Simulation summary

* Ba₂SbTaO₆ (P4/mmm, #123): HSE06 theoretical energy band gap 0.00 eV
* ferruccite (NaBF₄) (Cmcm, #63), +0.5% biaxial strain in the (100) plane: HSE06@PBE theoretical energy band gap 10.29 eV
* HfCoPtSi2 (Cmme): LDA theoretical energy band gap 0.00 eV
* BiSbTe3, sheet: HSEsol theoretical energy band gap 1.13 eV
* Lu4AlNbO10 (Cc): HSE06 theoretical energy band gap 5.07 eV
* RbAlO₂ (Fd3̄m, #227): GW (G0W0@PBEsol) theoretical energy band gap 5.80 eV
* Sr₂ZrSnO₆ (I4/m, #87): PBEsol theoretical energy band gap 4.09 eV
* WCrSe₄ (P6̄m2, #187): LDA theoretical energy band gap 0.32 eV
* Cu₂CdHfO₄ (C2/m, #12), +3% biaxial strain in the (001) plane: PBE theoretical energy band gap 1.09 eV
* fcc Cs: MS2 theoretical energy band gap 0.00 eV [measured: Cs (bcc, Im-3m): band gap 0 eV (a metal, no gap)]
* high cristobalite (SiO₂), -1% biaxial strain in the (110) plane: r2SCAN theoretical energy band gap 5.97 eV [measured: unstrained SiO2 (phase not stated): band gap 9.0 eV (300 K)]
* KHF2 (I4/mcm): GW (G0W0@PBE) theoretical energy band gap 11.59 eV
* ordered HfSe₀.₇₅S₁.₂₅, ultrathin sheet, +1.2% biaxial strain in its plane: HSE06@PBE theoretical energy band gap 1.69 eV
* Al3GaAs4 (P-43m), +1.5% biaxial strain in the (111) plane: PBEsol+D3(BJ) theoretical energy band gap 0.75 eV [measured: unstrained Ga0.25Al0.75As (alloy, F-43m): band gap 2.0 eV (300 K, indirect, Schottky barrier photoresponse)]
* Li₂SnMoO₆ (R3, #146): AM05 theoretical energy band gap 2.09 eV
* CsCdClI₂ (Pmmm, #47), +0.5% biaxial strain in the (010) plane: HSE06@PBE theoretical energy band gap 2.53 eV